Simulation summary

monoclinic Mg2VI6 (C2/m, no. 12) by r2SCAN+U+rVV10 → ρ_calc 4.70 g/cc, energy relative to competing phases 0 meV atom⁻¹